Calculated properties

When K substituting for Ga (K_Ga) in wurtzite gallium nitride (charge +1, spin 3/2, about Cs symmetry, nucleus: K with 5 N at 2.36 to 3.20 Å, part of the defect, 2.36 Å from the atom with the most spin) is calculated with DFT-HSE06 (remark: a state with opposed spins is lower; the ground state is unsure), the ³⁹K quadrupole coupling χ = eQV_zz/h is -3.71 MHz, the electric field gradient asymmetry parameter is 0.12, the atomic spin population (Voronoi partitioning) is 0.114 electrons, the s-orbital spin population in the atom's PAW sphere is 0.007 electrons, the local p-channel spin population (PAW-sphere projection) is 0.046 electrons and the integrated d spin density inside the atomic PAW sphere is 0.028 electrons.